clean W(110), reaction HfI4 → HfI3* + I* at a full inhibitor layer of aniline (bound by aniline → C6H6N* + ½ H2; 2.7 per nm²), in-plane cell area 1.48 nm², pressure of the gas 10 Pa / transition-state theory on rev-vdW-DF2//r2SCAN+rVV10 (remark: not checked against measurements; a higher saddle may lie on the way; with estimated vibrations) / Arrhenius activation energy of the reaction from the adsorbed state at 250 °C: 0.20 eV / lg(k/s⁻¹) for the reaction starting from the adsorbed state, 250 °C: 11.2 / log10 of the rate constant of the reverse reaction in s⁻¹ at 250 °C: 5.4 / lg(r_f / s⁻¹) per site, reverse reaction excluded, T = 250 °C: 2.9
clean TiN (100) facet, MoCl5 adsorbed on a full inhibitor layer of benzaldehyde (bound by benzaldehyde → benzaldehyde*; 2.2 per nm²), less one molecule per cell,, 1.78 nm² surface unit cell / transition-state theory on optB88-vdW//r2SCAN+rVV10 (remark: not checked against measurements; its electronic state is in doubt; the inhibitors move aside, over an unknown barrier; with estimated vibrations) / activation energy for molecular desorption from the Arrhenius equation at 400 °C: 5.16 eV / 250 °C rate constant for desorption as the intact molecule, as log10(k/s⁻¹): -30.5 / 400 °C rate constant for desorption as the intact molecule, as log10(k/s⁻¹): -19.4 / 550 °C rate constant for desorption as the intact molecule, as log10(k/s⁻¹): -12.4
amorphous SiO2 with 4.1 OH per nm², carrying the product of O-H* + Ru(acac)2(CO)2 → O-Ru(acac)(CO)2* + Hacac, reaction Ru(acac)(CO)2* + H2 → RuH(CO)2* + Hacac, in-plane cell area 1.45 nm², pressure of the gas 10 Pa / transition-state theory on HSE06-D3(BJ)//r2SCAN+rVV10 (remark: not checked against measurements; one patch of a glass that a learned potential made; the precursor's own reaction is doubtful; the slab has a lower form) / log10(net TOF / s⁻¹) at 150 °C, without competing reactions: -0.6 / log10(net TOF / s⁻¹) at 250 °C, without competing reactions: -0.1 / log10(net TOF / s⁻¹) at 350 °C, without competing reactions: 0.2 / log10(net TOF / s⁻¹) at 450 °C, without competing reactions: 0.4
clean Cu(111), dimethylbis(methylcyclopentadienyl)hafnium adsorbed, 1.48 nm² surface unit cell / optB88-vdW//r2SCAN+rVV10 (remark: not checked against measurements) / molecular adsorption energy (negative if bound): -1.02 eV
amorphous HfO2 with 6.7 OH per nm², reaction [C4H9S]* + ZrCl4 → Cl* + [C4H9S]ZrCl3 at a full inhibitor layer of butanethiol (bound by BuSH + OH* → C4H9S* + H2O; 3.3 per nm²), 1.19 nm² cell / optB88-vdW//r2SCAN+rVV10 (remark: not checked against measurements; one patch of a glass that a learned potential made) / reaction energy including product desorption, relative to the separated reactants: 0.50 eV
clean Pt(111), reaction Ru(EtCp)(dmpd) → C14H19Ru* + H* (by C-H scission; Ru(EtCp)(dmpd) = (2,4-dimethylpentadienyl)(ethylcyclopentadienyl)ruthenium), in-plane cell area 1.07 nm², pressure of the gas 10 Pa / transition-state theory on rev-vdW-DF2//r2SCAN+rVV10 (remark: this method missed its lab check on sticking probabilities; a higher saddle may lie on the way; assumes that the H is carried off; crowded by its periodic images; its electronic state is in doubt; the adsorbed molecule has a nearly broken bond) / log10(net TOF / s⁻¹) at 150 °C, without competing reactions: 3.9 / log10(net TOF / s⁻¹) at 250 °C, without competing reactions: 4.1 / log10(net TOF / s⁻¹) at 350 °C, without competing reactions: 4.1 / log10(net TOF / s⁻¹) at 450 °C, without competing reactions: 4.1
amorphous Si3N4 film surface with NH2 and NH site densities of 4.3 and 4.3 nm⁻², respectively, bis(ethylcyclopentadienyl)ruthenium adsorbed on a full inhibitor layer of octylphosphonic acid (bound by OctPO3H2 + NH2* → PC8H18O3* + NH3; 4.3 per nm²), 1.16 nm² surface unit cell / transition-state theory on r2SCAN+rVV10 (remark: not checked against measurements; one patch of a glass that a learned potential made; the slab has a lower form; with estimated vibrations) / 150 °C rate constant for desorption as the intact molecule, as log10(k/s⁻¹): 12.2
wurtzite CoO(0001) with 5.7 bridging OH per nm² (a model of native cobalt oxide), reaction O-H* + HfCl4 → O-HfCl3* + HCl at a full inhibitor layer of 3-hexyne (bound by hexyne + H* → C6H11*; 2.8 per nm²), in-plane cell area 1.40 nm², pressure of the gas 10 Pa / transition-state theory on HSE06-D3(BJ)//r2SCAN+rVV10 (remark: not checked against measurements; from a constrained structure, not a true saddle; the separated products may be too high; the true top may be higher; with estimated vibrations) / log10(net TOF / s⁻¹) at 150 °C, without competing reactions: -6.3 / log10(net TOF / s⁻¹) at 250 °C, without competing reactions: -5.3 / log10(net TOF / s⁻¹) at 350 °C, without competing reactions: -4.6